Calculated properties

Within B2GP-PLYP-D3(BJ)//ωB97X-D3(BJ), the gas-phase dissociative electron attachment e⁻ + PdCl2(tmeda) → PdCl(tmeda)⁻ (rearranged) + Cl (tmeda: tetramethylethylenediamine) (remark: not checked against measurements) is found to have a minimum energy thermochemically required for the reaction at 0 K of 2.29 eV.
Within B2GP-PLYP-D3(BJ)//ωB97X-D3(BJ), the gas-phase dissociative electron attachment e⁻ + Hf(NMe2)3(O2CH) → Hf(NMe2)2(O2CH)⁻ + NMe2 (remark: not checked against measurements) is found to have a minimum energy thermochemically required for the reaction at 0 K of 3.87 eV.
Within PBE0-D3(BJ)//ωB97X-D3(BJ), the gas-phase dissociative electron attachment e⁻ + VH(NHMe)3 → VH(NHMe)2 + NHMe⁻ (remark: not checked against measurements) is found to have a minimum energy thermochemically required for the reaction at 0 K of 2.75 eV.
Within CCSD(T)//ωB97X-D3(BJ), the gas-phase dissociative electron attachment e⁻ + Y(NH2)(OEt)2 → Y(OEt)2 + NH2⁻ (remark: not checked against measurements) is found to have a minimum energy thermochemically required for the reaction at 0 K of 3.31 eV.
Within r²SCAN-D4//ωB97X-D3(BJ), the gas-phase dissociative ionization e⁻ + YCl2(NEt2) → YCl(NEt2)⁺ (rearranged) + Cl + 2 e⁻ (remark: not checked against measurements) is found to have a minimum energy thermochemically required for the reaction at 0 K of 10.81 eV.
Within r²SCAN-D4//ωB97X-D3(BJ), the gas-phase dissociative electron attachment e⁻ + MnCp(CO)(NH3) → MnCp(NH3)⁻ (as loosely held pieces) + CO (remark: not checked against measurements; a ground state's spin is unsure) is found to have a minimum energy thermochemically required for the reaction at 0 K of 1.38 eV.
the gas-phase dissociative ionization e⁻ + Zr(OMe)4(NCMe) → Zr(OMe)4 + MeCN⁺ + 2 e⁻ (NCMe: acetonitrile) was studied in ωB97M-V//ωB97X-D3(BJ) (remark: not checked against measurements), where its minimum energy thermochemically required for the reaction at 0 K equals 12.15 eV.
the gas-phase dissociative ionization e⁻ + HfCl(NMe2)3 → HfCl(NMe2)2 + NMe2⁺ (rearranged) + 2 e⁻ was studied in ωB97M-V//ωB97X-D3(BJ) (remark: not checked against measurements), where its minimum energy thermochemically required for the reaction at 0 K equals 9.98 eV.
Within ωB97M-V//ωB97X-D3(BJ), the gas-phase dissociative ionization e⁻ + Ir(iPr-amd)(C2H4) → Ir(C2H4) + iPr-amd⁺ (rearranged) + 2 e⁻ (iPr-amd: N,N'-diisopropylacetamidinato) (remark: not checked against measurements) is found to have a minimum energy thermochemically required for the reaction at 0 K of 9.24 eV.
Within B2GP-PLYP-D3(BJ)//ωB97X-D3(BJ), the gas-phase dissociative ionization e⁻ + YH(NEtMe)2 → YH(NEtMe)⁺ (rearranged) + NEtMe + 2 e⁻ (remark: not checked against measurements) is found to have a minimum energy thermochemically required for the reaction at 0 K of 9.10 eV.
the gas-phase dissociative ionization e⁻ + Zr(NMe2)(OH) → Zr(OH) + NMe2⁺ (rearranged) + 2 e⁻ was studied in CCSD(T)//ωB97X-D3(BJ) (remark: not checked against measurements; a ground state's spin is unsure), where its minimum energy thermochemically required for the reaction at 0 K equals 9.47 eV.
the gas-phase dissociative ionization e⁻ + Sc(NCO)3 → Sc(NCO)2 + NCO⁺ + 2 e⁻ was studied in CCSD(T)//ωB97X-D3(BJ) (remark: not checked against measurements), where its minimum energy thermochemically required for the reaction at 0 K equals 17.11 eV.
the gas-phase ion-pair formation e⁻ + CrCp(CO)(NO) → Cr(CO)(NO)⁺ + Cp⁻ + e⁻ was studied in PBE0-D3(BJ)//ωB97X-D3(BJ) (remark: not checked against measurements), where its minimum energy thermochemically required for the reaction at 0 K equals 9.09 eV.
Within PBE0-D3(BJ)//ωB97X-D3(BJ), the gas-phase dissociative ionization e⁻ + Mo(CO)5(NMe3) → Mo(CO)4(NMe3) + CO⁺ + 2 e⁻ (remark: not checked against measurements) is found to have a minimum energy thermochemically required for the reaction at 0 K of 15.55 eV.
the gas-phase dissociative electron attachment e⁻ + MoCpH(CO) → MoH(CO) + Cp⁻ was studied in CCSD(T)//ωB97X-D3(BJ) (remark: not checked against measurements; some of this molecule's thresholds have a large triples correction), where its minimum energy thermochemically required for the reaction at 0 K equals 2.44 eV.
Within r²SCAN-D4//ωB97X-D3(BJ), the production of NiPr2⁻ plus PCl2 by dissociative attachment of a free electron to vapor-phase PCl2(NiPr2) (remark: not checked against measurements) is found to have a minimum energy thermochemically required for the reaction at 0 K of 2.11 eV.
the gas-phase ion-pair formation e⁻ + SbMe2(tBu) → SbMe2⁻ + tBu⁺ + e⁻ was studied in CCSD(T)//ωB97X-D3(BJ) (remark: not checked against measurements), where its minimum energy thermochemically required for the reaction at 0 K equals 8.12 eV.
the gas-phase dissociative electron attachment e⁻ + Mo(NMe2)2 → Mo(NMe2)⁻ + NMe2 was studied in CCSD(T)//ωB97X-D3(BJ) (remark: not checked against measurements), where its minimum energy thermochemically required for the reaction at 0 K equals 2.66 eV.
Within PBE0-D3(BJ)//ωB97X-D3(BJ), the gas-phase dissociative electron attachment e⁻ + ZrH(vinyl)3 → Zr(vinyl)3 + H⁻ (remark: not checked against measurements) is found to have a minimum energy thermochemically required for the reaction at 0 K of 2.30 eV.
the gas-phase dissociative ionization e⁻ + MnI(CO)3 → Mn(CO)3⁺ + I + 2 e⁻ was studied in CCSD(T)//ωB97X-D3(BJ) (remark: not checked against measurements; some of this molecule's thresholds have a large triples correction; a ground state's spin is unsure), where its minimum energy thermochemically required for the reaction at 0 K equals 9.85 eV.
Within B2GP-PLYP-D3(BJ)//ωB97X-D3(BJ), the gas-phase dissociative ionization e⁻ + Sc(tBu)Cl2 → Sc(tBu)Cl⁺ + Cl + 2 e⁻ (remark: not checked against measurements) is found to have a minimum energy thermochemically required for the reaction at 0 K of 11.15 eV.
the gas-phase dissociative electron attachment e⁻ + SeH(OSiMe3) → Se(OSiMe3) + H⁻ was studied in r²SCAN-D4//ωB97X-D3(BJ) (remark: not checked against measurements), where its minimum energy thermochemically required for the reaction at 0 K equals 2.22 eV.
Within CCSD(T)//ωB97X-D3(BJ), the gas-phase dissociative ionization e⁻ + BH2(NMe2) → BH2 + NMe2⁺ (rearranged) + 2 e⁻ (remark: not checked against measurements) is found to have a minimum energy thermochemically required for the reaction at 0 K of 11.41 eV.
the gas-phase dissociative ionization e⁻ + FeCpMe(CO)2 → FeMe(CO)2 + Cp⁺ + 2 e⁻ was studied in PBE0-D3(BJ)//ωB97X-D3(BJ) (remark: not checked against measurements; the double hybrid and the other functionals disagree; a ground state's spin is unsure), where its minimum energy thermochemically required for the reaction at 0 K equals 11.58 eV.